orthorhombic IrLuH₃ [Cmcm] by r2SCAN → ΔHf -0.70 eV per atom
orthorhombic PbNa₂I₄ [Cmmm] by r²SCAN+rVV10 → ΔHf -1.15 eV per atom
La8Ru2Zn [C2/m] by r2SCAN → ΔHf -0.18 eV per atom
cubic GaPdRhZr [F-43m] by r2SCAN → ΔHf -0.79 eV per atom